| compound | case | functional | remark | result |
|---|---|---|---|---|
| reaction Ru(PhEt)(chd)* → Ru(chd)* + PhEt* on Ru(0001) precovered with 3.8 NH per nm² | 1.59 nm² cell, PhEt: ethylbenzene, chd: 1,3-cyclohexadiene | rev-vdW-DF2 | this method missed its lab check on clean surfaces' barriers; any barrier to entering the layer is left out | transition-state level on the energy profile, with the gas-phase reactant as zero -0.16 eV |
| bond-breaking step CH3CH2I* → CH3CHI* + hydrogen adatom on molybdenum (110) with a preadsorbed C6H6 density of 1.7 nm⁻² | 1.75 nm² cell | optB88-vdW//rev-vdW-DF2 | the same calculation in rev-vdW-DF2 missed its lab check on clean surfaces' barriers; any barrier to entering the layer is left out; only an estimate, as no saddle converged; a reactant or product has no intact minimum; further bonds break past the saddle | transition-state level on the energy profile, with the gas-phase reactant as zero -1.08 eV |
| O2 dissociation (O2* → 2 O*) on Rh(111) with 3.0 preadsorbed PF3 per nm² | 1.01 nm² cell | RPBE//rev-vdW-DF2 | any barrier to entering the layer is left out | transition-state level on the energy profile, with the gas-phase reactant as zero -0.73 eV |
| cleavage of WOCl4* into WOCl3* + Cl* on a tetragonal WSi2(112) slab terminated by Si and pre-covered by 4.8 CH3 per nm² | 1.24 nm² cell | rev-vdW-DF2 | this method missed its lab check on clean surfaces' barriers; the surface itself rearranges; the layer rearranges into a higher form than its reference, and a lower one may exist; DFT didn't follow the whole path | transition-state level on the energy profile, with the gas-phase reactant as zero 0.75 eV |
| CH3CH2OH* → CH2CH2OH* + H* on Ir(111) already carrying 7.8 × 10¹⁴ Cl adatoms/cm² | 1.03 nm² cell | rev-vdW-DF2 | this method missed its lab check on clean surfaces' barriers; the barrier may be too high, as the path starts above the reactants' lowest state; the search may have missed a lower arrangement of the layer | transition-state level on the energy profile, with the gas-phase reactant as zero 0.65 eV; coverage-induced shift of the transition-state energy from its clean-surface value, both relative to the gas phase 0.81 eV |
| the reaction SiCl4* → SiCl3* + Cl* on Co/Si-terminated CoSi(100) precovered with 3.2 Me-amd per nm² | 1.56 nm² cell, Me-amd: N,N'-dimethylacetamidinate | r²SCAN+rVV10//rev-vdW-DF2 | the same calculation in rev-vdW-DF2 missed its lab check on clean surfaces' barriers; the layer has a lower arrangement that the search missed; the barrier may be too low, as DFT didn't follow the whole path; a lower path may have been missed; any barrier to entering the layer is left out; the slab's lower magnetic state isn't used | transition-state level on the energy profile, with the gas-phase reactant as zero 0.03 eV |
| the reaction Ti(N(CH3)2)2Cl2* → Ti(N(CH3)2)2Cl* + Cl* on Si-terminated C54-TiSi2(111) precovered with 13.9 H per nm² | 1.36 nm² cell | r²SCAN+rVV10//rev-vdW-DF2 | the same calculation in rev-vdW-DF2 missed its lab check on clean surfaces' barriers; the surface itself rearranges; may include a further rebuilding of the surface; any barrier to entering the layer is left out | transition-state level on the energy profile, with the gas-phase reactant as zero 0.40 eV |
| the reaction Al(CH3)2Cl* → Al(CH3)2* + Cl* on Al-terminated γ-TiAl(110) precovered with 7.3 Br per nm² | 1.37 nm² cell | RPBE//rev-vdW-DF2 | the layer has a lower arrangement that the search missed; the surface itself rearranges; may include a further rebuilding of the surface; any barrier to entering the layer is left out | transition-state level on the energy profile, with the gas-phase reactant as zero 0.35 eV |
| RhCl(CO)2(ads) → RhCl(CO)(ads) + CO(ads) on RhAl(110) (Al/Rh termination, Al precoverage 15.8 nm⁻²) | 1.01 nm² cell | r²SCAN+rVV10//rev-vdW-DF2 | the same calculation in rev-vdW-DF2 missed its lab check on clean surfaces' barriers; the barrier may be far too high, as the path may not begin at the reactant's lowest pose; the saddle has no imaginary mode on a rigid slab; the surface itself rearranges | transition-state level on the energy profile, with the gas-phase reactant as zero -3.54 eV |
| the reaction MoOCl4* → MoCl4* + O* on Si-terminated tetragonal MoSi2(112) precovered with 16.9 Si per nm² | 1.24 nm² cell | optB88-vdW//rev-vdW-DF2 | the same calculation in rev-vdW-DF2 missed its lab check on clean surfaces' barriers; the layer has a lower arrangement that the search missed; the surface itself rearranges; counts from the reactant's rearranged layer; only an estimate, as no saddle converged | transition-state level on the energy profile, with the gas-phase reactant as zero -2.74 eV |
| reaction CoCp(CO)2* → Co(CO)2* + (Cp)* on Si-terminated CoSi2(111) precovered with 8.1 Cl per nm² | 1.49 nm² cell | RPBE//rev-vdW-DF2 | the surface itself rearranges; a lower path may have been missed; only an estimate, as no saddle converged; DFT didn't follow the whole path | transition-state level on the energy profile, with the gas-phase reactant as zero 2.58 eV |
| the reaction SiBrI3* → SiBrI2* + I* on Si-terminated HfSi(210) (axes b < c < a) | - | rev-vdW-DF2 | this method missed its lab check; it probably has a faster way to split; a reactant or product has no intact minimum | transition-state level on the energy profile, with the gas-phase reactant as zero -3.52 eV |